| Crystal | Space group | Case | Theory | Remark | Harmonic average of the effective mass of holes over crystal directions [m0] |
|---|---|---|---|---|---|
| Ga3InO6 | R3 | (0001) biaxial strain, ε = -1% | DFT (PBEsol) | doubtful | 1.422 |